With LDA, we obtain for antipolar orthorhombic (Pbca) ZrO2 with Ti on 12.5% of the cation sites (clamped to the polar phase's (111) plane at 0% biaxial strain, in its own lowest orientation, one quasi-random Zr28Ti4O64 cell) (remark: not checked against measurements) a total energy relative to the ferroelectric orthorhombic (Pca2_1) film of -9.2 meV per formula unit. With LDA, we obtain for monoclinic (P21/c) Hf0.5Zr0.5O2 with Ga on 12.5% of the cation sites and compensating vacancies on 3.12% of the O sites (clamped to the polar phase's (111) plane at 0% biaxial strain, in its own lowest orientation, one quasi-random Hf14Zr14Ga4O62 cell) (remark: not checked against measurements; the monoclinic phase is strongly distorted) a total energy relative to the ferroelectric orthorhombic (Pca2_1) film of 32.8 meV per formula unit. Calculations on monoclinic P21/c HfO<sub>2</sub> with 6.25% cation-site Nd doping and 1.56% of O sites vacant for charge compensation (polar-phase (001) in-plane lattice, ε<sub>∥</sub> = -2%, this phase in its lowest-energy epitaxial orientation, single quasirandom Hf<sub>30</sub>Nd<sub>2</sub>O<sub>63</sub> supercell) with r2SCAN (remark: not checked against measurements) yield a total energy relative to the ferroelectric orthorhombic (Pca2_1) film of -26.0 meV per formula unit. With HSE06 on r2SCAN+rVV10 geometries, we obtain for orthorhombic (oIII, Pca2_1) ZrO<sub>2</sub> with 1.56% of its oxygen sites left vacant without charge compensation (epitaxially matched to polar-phase (001) at -2% in-plane biaxial strain, oriented to minimize its own energy, Zr<sub>32</sub>O<sub>63</sub> cell) (remark: not checked against measurements) a total energy relative to the ferroelectric orthorhombic (Pca2_1) film of -18.1 meV per formula unit.